Computed values

Q: What does PBEsol give for CsRb3K2As2 in P3m1 (at 3 GPa)?
A: The minimum optical phonon frequency ω_min at the Γ point (imaginary modes negative) is 41.86 cm^-1.

Task: estimate the r2SCAN result for La3ZnGa2 in P4/mmm.
Answer: minimum optical phonon frequency ω_min at the Γ point (imaginary modes negative) 59.09 cm^-1

Q: What does PBEsol give for B₅AlN₄As₂ in No. 156?
A: The minimum optical phonon frequency ω_min at the Γ point (imaginary modes negative) is 63.06 cm^-1.

Q: What does PBEsol give for ordered Mg₀.₂₅Cd₀.₇₅S₀.₇₅Se₀.₂₅ in No. 156 (+1.2% isotropic strain within the (0001) plane)?
A: The minimum optical phonon frequency ω_min at the Γ point (imaginary modes negative) is 32.21 cm^-1.

Task: estimate the SevenNet-l3i5 (machine-learned potential) result for GaIn₂NAs₂ in No. 156.
Answer: minimum optical phonon frequency ω_min at the Γ point (imaginary modes negative) 40.85 cm^-1

Q: What does PET-MAD-S 1.6 (machine-learned potential) give for InKS in No. 63?
A: The minimum optical phonon frequency ω_min at the Γ point (imaginary modes negative) is 55.04 cm^-1.

Task: estimate the SevenNet-0 (machine-learned potential) result for ordered Cd₀.₂₅Hg₀.₇₅S in No. 160 (at 0.5 GPa).
Answer: minimum optical phonon frequency ω_min at the Γ point (imaginary modes negative) 14.80 cm^-1

Task: estimate the PET-OMat-S (machine-learned potential) result for TiSi3C4 in Amm2.
Answer: minimum optical phonon frequency ω_min at the Γ point (imaginary modes negative) 184.6 cm^-1, directionally averaged lattice thermal conductivity κ_L at 300 K 105.2 W/(m K) and average lattice thermal conductivity of the isotopically pure crystal at 300 K 115.4 W/(m K)